DFT results

Task: estimate the HSE06-D3(BJ)//r2SCAN+rVV10 result for the etch step (*Si)SiCl3 + HCl(g) → *SiH + SiCl4(g) (HCl breaking the last Si-Si back bond; once the site has reacted with 2 Cl2; Ge in place of one of the site's Si neighbours) on Si(100)-(2×1):Cl with one Cl on each dimer atom (1.18 nm² cell) (remark: r2SCAN+rVV10 missed its lab check on barriers; a barrierless path may exist; a higher saddle may lie on the way; a lower path may exist; includes the strain of a crowded layer; other bonds change too; the saddle covers only a later part of the step; the saddle covers only part of the step).
Answer: reverse barrier (from the adsorbed products) 3.21 eV

Task: estimate the rev-vdW-DF2 result for surface-bound Si$_{3}$H$_{8}$ on IrSi (011) in the b < a < c axis setting, Si-terminated (remark: some starts fell apart, so it may be short-lived).
Answer: shortest bond from adsorbate H to surface Ir 1.98 Å, longest Si-H bond length within the adsorbate 1.54 Å and Si-Si bond length within the adsorbate 2.35 Å

Q: What does r2SCAN+rVV10 give for a single Mo adatom on Ti(0001) under 1.5% of biaxial tension (remark: not checked against measurements; functionals disagree on its spin)?
A: The hopping diffusion barrier in the easiest direction is 0.075 eV.

Task: estimate the PBEsol on r2SCAN geometries result for interstitial C (1.4 Å outside the electrode's outer plane that the polarization points towards; nearest its centre are C at 0.0 Å, Ti at 2.1 Å and Hf at 2.1 Å) in a stack of orthorhombic Hf$_{0.5}$Zr$_{0.5}$O$_{2}$ capacitor with TiN(111) electrodes and an excess of 5.6 oxygen atoms per nm² (remark: atoms' shifts narrowly missed their lab check; one small model of the interface; the oxide has a head-to-head domain wall; includes a wider rearrangement of the stack).
Answer: initial-state Ti 2p binding-energy shift caused by the defect (one atom 2.1 Å from the defect's centre) -0.28 eV, initial-state Hf 4f binding-energy shift caused by the defect (one atom 2.1 Å from the defect's centre) -0.82 eV, initial-state Ti 2p binding-energy shift caused by the defect (mean over 2 atoms 2.2 Å from the defect's centre) -0.04 eV, initial-state Hf 4f binding-energy shift caused by the defect (one atom 2.2 Å from the defect's centre) -0.34 eV, initial-state O 1s binding-energy shift caused by the defect (one atom 2.9 Å from the defect's centre, the lower in value of 2 sorts there) -0.33 eV and initial-state O 1s binding-energy shift caused by the defect (one atom 2.9 Å from the defect's centre, the higher in value of 2 sorts there) -0.08 eV

Q: What does ωB97X-D3(BJ) give for gaseous SiF3(OPh)⁻ (doublet, anion of: trifluoro(phenoxy)silane) (remark: the ion is at best metastable)?
A: The largest F-Si-O angle is 167 degrees.

Q: What does rev-vdW-DF2 give for the reaction Al(CH3CH(CH2)CH3)I2* → AlI2* + CH3CH(CH2)CH3* on Al-terminated γ-TiAl(110) (remark: this method missed its lab check; only an estimate, as no saddle converged)?
A: The activation barrier from the adsorbed reactant is 0.25 eV and the energy of the transition state relative to the gas-phase reactant is -1.73 eV.

Task: estimate the HSE06 result for the F$_{\mathrm{i}}$ defect in indium gallium zinc oxide in No. 10 (Ga and Zn ordered in rows, charge 0, spin 1/2, about Cs symmetry, nucleus: Zn with 4 O at 1.96 to 1.99 Å, 3.53 Å from the atom with the most spin, mean of 2 alike) (remark: the sign means little, as η is near 1).
Answer: quadrupole coupling eQVzz/h of ⁶⁷Zn 6.64 MHz and field-gradient asymmetry η 0.98

Q: What does r2SCAN+rVV10//rev-vdW-DF2 give for HF adsorbed on Mo(321) (remark: the same calculation in rev-vdW-DF2 missed its lab check)?
A: The adsorption energy (negative if bound) is -0.67 eV.

Task: estimate the r²SCAN result for the Cd$_{\mathrm{Si}}$ defect in zinc-blende Ge$_{0.5}$Si$_{0.5}$ in No. 216 (remark: this charge state isn't settled).
Answer: Bader charge of the Cd atom (defect charge 0) 0.15 e

Q: What does ωB97M-V without VV10//ωB97X-D3(BJ) give for gaseous V(NH2)4 (name: tetraamidovanadium) (remark: not checked against measurements)?
A: The mean static electronic polarizability is 11.8 Å³.

Q: What does DD-r2SCAN give for V$_{\mathrm{Al}}$–V$_{\mathrm{O}}$ in rhombohedral perovskite lanthanum aluminium oxide (in its lowest form at each charge) (remark: rough, as the host's stress is far from linear; not checked against measurements)?
A: The pressure coefficient of the transition level's height above the valence band (-1/-2) is 7 meV/GPa and the pressure coefficient of the transition level's depth below the conduction band (-1/-2) is -16 meV/GPa.

Q: What does a mean-field microkinetic model on r2SCAN+rVV10//rev-vdW-DF2 (worse than guessing on published processes) give for thermal NiSi$_{2}$ ALD on Si-terminated NiSi$_{2}$(111) with the β-diketonate precursor Ni(acac)2 pulsed before the co-reactant SiH$_{4}$ (doses: 10 Pa for 2 s then 100 Pa for 10 s, with 5 s purges, acac: acetylacetonate) (remark: this model missed its lab check; the model has no sink for the precursor's carbon, so any that stays limits growth; saturation is unsure, as dense layers rebuild the surface; no growth of NiSi2, with solid SiO2 favoured; that may be false, as this functional puts deposition too far uphill; not yet steady)?
A: The net Ni growth per cycle (200 °C) is 0.00 atoms/nm² and the net Si growth per cycle (200 °C) is 0.010 atoms/nm².

Task: estimate the r²SCAN result for an O atom (bonded to 1 Ga and 2 Zn at 1.81 to 1.90 Å) in amorphous In-Ga-Zn-O (In:Ga:Zn = 3:1:2) (defect-free, quenched sample 7) (remark: such values missed their lab check; a learned potential made the glass).
Answer: quadrupole coupling C_Q of ¹⁷O 5.25 MHz and field-gradient asymmetry η 0.46

Q: What does r²SCAN give for trisilicon tetranitride in No. 176 (β-Si3N4-type structure, in tension along [2-1-10], other stresses relaxed) (remark: on a k-mesh that may miss the band edges)?
A: The calculated band gap (at 12.5% tensile strain) is 3.47 eV, the calculated band gap (at 15% tensile strain) is 2.94 eV, the calculated band gap (at 17.5% tensile strain) is 2.42 eV, the calculated band gap (at 20% tensile strain) is 1.95 eV, the calculated band gap (at 21.6% tensile strain) is 1.70 eV and the calculated band gap (at 22.5% tensile strain) is 1.60 eV.

Q: What does ωB97M-V//ωB97X-D3(BJ) give for the gas-phase dissociation In(hmds)⁺ → In⁺ + hmds (hmds: bis(trimethylsilyl)amido) (remark: not checked against measurements)?
A: The dissociation energy at 0 K is 1.63 eV.

Task: estimate the r²SCAN result for an O atom (bonded to 2 In and 2 Zn; 3.37 Å from the defect) at an O vacancy (charge 0; the missing O was bonded to 4 Zn; nearest metals Zn at 1.5 Å, Zn at 1.9 Å, Zn at 2.2 Å, Zn at 2.3 Å and Zn at 3.3 Å) in a-InZnO (In:Zn = 1:3) (remark: not checked against measurements; a learned potential made the glass; includes a lasting rearrangement of the glass; with the core hole its sign may differ).
Answer: initial-state O 1s binding-energy shift (relative to its element's mean in the defect-free film) -0.02 eV and initial-state O 1s binding-energy shift (relative to the same atom without the defect) 0.00 eV